Crystal & Symmetry & Case & Method & Remark & Result \\
\hline
gaseous TeMe(NEt2) & - & name: (diethylamido)(methyl)tellurium & binary-encounter-Bethe (BEB) theory on Hartree-Fock orbitals with an ωB97M-V threshold & not checked against measurements & total cross section for ionization by electron impact at 50 eV 20.2 Å²; total cross section for ionization by electron impact at 70 eV 21.0 Å²; total cross section for ionization by electron impact at 100 eV 20.1 Å²; total cross section for ionization by electron impact at 200 eV 15.6 Å²; total cross section for ionization by electron impact at 500 eV 8.98 Å²; total cross section for ionization by electron impact at 1000 eV 5.40 Å² \\
CdTe & - & In–P complex (In(Cd)–P(Te)), charge 0, C3v symmetry, local vibrational mode: the highest of 2, mainly a stretch of In-P & r2SCAN & - & wave number within the harmonic approximation 311 cm^-1; harmonic frequency calculated in the 64-atom host supercell with one k-point 314 cm^-1 \\
Ni-site Y in amorphous Ni50Zr50 & - & averaged over the different sites & r2SCAN & a learned potential made the glass & Bader partial charge of yttrium 1.08 e; Y Bader volume 16.9 Å³; Y magnetic moment 0 μ_B; distance between Y and the closest atom 2.71 Å \\
reaction CoCp(CO)2* → CoCp(CO)* + CO* on Si-terminated CoSi2(111) precovered with 8.1 H per nm² & - & 1.49 nm² surface supercell & optB88-vdW//rev-vdW-DF2 & the same calculation in rev-vdW-DF2 missed its lab check on clean surfaces' barriers; the layer has a lower arrangement that the search missed; it binds differently on the clean surface & change in transition-state energy from the clean surface, with both energies relative to the gas -0.47 eV \\
isolated Ag adatom on Mo(110) under 1.5% biaxial tensile strain & - & - & r2SCAN+rVV10 & - & distance to the closest Mo atom at the transition state for the easiest surface hop 2.70 Å; h_TS of the easiest hop (zero at the clean surface's outermost atom) 2.26 Å; atoms-in-molecules (AIM) charge at the saddle point of the minimum-barrier hop -0.23 e; adatom local spin magnetic moment, magnitude, by Hirshfeld analysis at the saddle of the minimum-barrier hop 0.00 μ_B \\
a single Sb adatom on Ru(0001), with a full layer of H in fcc hollows & - & - & transition-state theory on RPBE & the same calculation in r2SCAN+rVV10 missed its lab check on barriers; the prefactor is assumed, and may be tenfold off & single-path hopping rate in the most favourable direction at 25 °C 2.2e-05 s⁻¹; single-path hopping rate in the most favourable direction at 100 °C 0.090 s⁻¹; single-path hopping rate in the most favourable direction at 250 °C 1200 s⁻¹; single-path hopping rate in the most favourable direction at 400 °C 260000 s⁻¹ \\
amorphous In-Ga-Zn-O (In:Ga:Zn = 2:3:1) & - & O atom (bonded to 2 In, 1 Ga and 1 Zn at 1.96 to 2.24 Å), sample 4, generated by quenching, no defect introduced & r2SCAN & such values missed their lab check; a learned potential made the glass & C_Q (e²qQ/h) of ¹⁷O 3.08 MHz; quadrupole asymmetry parameter η 0.75 \\
Mn replacing Al at the coincidence interface of RuAl(110) with O-terminated α-quartz SiO2(0001) & - & area per solute 1.26 nm², supercell with 10:6 surface cells, rotation angle 0°, in-plane strains in SiO2 of 1.1% and -1% & r2SCAN & this method missed its lab check; an idealized interface, with no sites tried inside the SiO2; the partner has distorted; the host has moments that may be an artifact; the interface was relaxed in a higher electronic state; the conductor would break within itself first; the fracture surfaces are metastable; the bare oxygen-rich face may have a lower form & Rice-Wang strengthening energy per solute atom (positive = strengthening, negative = embrittling), solute remaining on the RuAl surface -0.24 eV; change in ideal work of separation per unit area on solute segregation, solute remaining on the RuAl surface -0.03 J/m² \\
oxygen vacancy with 2 incorporated hydrogen atoms near the interface of amorphous La2O3 on amorphous SiO2 & - & at a depth of 1.8 Å in amorphous La2O3 from interface 1 & HISS & one site in one model; the passivant doesn't stay bonded at the defect; the defect moves or rebonds away from this site; includes a wider rearrangement of the stack; an unsure charge correction; its depth differs with its charge; the same calculation in HSE06 missed its lab check & trap energy E_T − E_V for the +4/+2 transition, with respect to the a-La2O3 valence band 3.36 eV \\
cubic CaF2 & Fm-3m & Y-for-Ca substitution (Y(Ca)), net spin moment: 1 μB for charge 0, 0 μB for charge -1, metastable defect configuration for charge -1 & DD-r2SCAN & one charge is never the lowest (negative U) & mass-weighted structural difference ΔQ = (Σ m_i ΔR_i²)^½ between charge states 0 and -1 2.60 amu^½ Å; max. atomic displacement, 0/-1 0.13 Å \\
gas-phase oxidative addition WCp2 + HCl → WHCp2Cl & - & - & transition-state theory with Eckart tunneling on PW6B95-D3(BJ)//ωB97X-D3(BJ) & the same calculation in ωB97M-V missed its lab check on rates; needs a change of spin, so may be far slower; overstated, as the saddle lies below the reactants; may be far slower at low pressure; strong spin-orbit coupling is left out & triplet-channel log₁₀[k_∞(100 °C)/(cm³ molecule⁻¹ s⁻¹)] -10.5; triplet-channel log₁₀[k_∞(200 °C)/(cm³ molecule⁻¹ s⁻¹)] -11.0; triplet-channel log₁₀[k_∞(300 °C)/(cm³ molecule⁻¹ s⁻¹)] -11.2; triplet-channel log₁₀[k_∞(400 °C)/(cm³ molecule⁻¹ s⁻¹)] -11.4 \\
amorphous oxide of In and Ga in the atomic ratio 1:2 & - & Ga atom (bonded to 5 O; to 4 O without the defect; 2.37 Å from the defect) at an O vacancy (charge +2; the missing O was bonded to 1 In and 2 Ga; nearest metals In at 2.1 Å, Ga at 2.2 Å, Ga at 2.4 Å, Ga at 3.0 Å and Ga at 3.7 Å) & LAK on r2SCAN geometries & such values missed their lab check; a learned potential made the glass; includes a lasting rearrangement of the glass; the sign means little, as η is near 1 & ⁷¹Ga QCC (C_Q) -26.0 MHz \\
zinc-blende SiGe & F-43m & Nb on Si's site, an ordered alloy, charge 0, spin 1/2, about D2d symmetry, nucleus: Ge with 3 Si at 2.39 to 2.40 Å and 1 Nb at 2.54 Å, 2.54 Å from the atom with the most spin, mean of 4 alike & PBEsol on HSE06 geometries & - & atomic spin population (Voronoi partitioning) 0.017 electrons \\
GaAs(110) (clean surface) & - & surface Ga atom (bonded to 3 As, and to N of the adsorbate; 0.1 Å above the adsorbate-free surface's top heavy atom) beside the adsorbed product of the step SiH3(NiPr2) → SiH3* + NiPr2*, at a coverage of 0.74/nm² & r2SCAN ΔSCF on r2SCAN+rVV10 geometries & its lab check passed, but had no case like this; its calibration, in a metal, may not carry over; the product may have lower forms & Ga 2p3/2 core-level binding energy (CLBE, from the surface's pre-adsorption vacuum level, aligned to one measured peak) 1121.61 eV \\
clean cobalt (0001) surface & - & ordered monolayer of the phosphonic acid C10H6F17O3P (R-PO(OH)2 → RPO3H* + ½ H2, R = 1H,1H,2H,2H-perfluorodecyl), 2.72 molecules/nm², 1 per cell & rev-vdW-DF2 & this kind of calculation missed its lab check; such tilts were far too large & chain tilt angle from the surface normal 47 degrees \\
β-Si3N4(0001) with 6.0 NH2 and 6.0 NH per nm² & - & C atom (in a molecule with no bond to the surface; bonded to 3 H and C; one of 3 alike) of intact adsorbed tBuCOOH, coverage 0.67 per nm² & PBEsol ΔSCF on r2SCAN+rVV10 geometries & not checked against measurements & core-level C 1s binding-energy shift (relative to C bonded to 3 H and C in gaseous tBuCOOH, a mean over 3 such atoms) -1.80 eV \\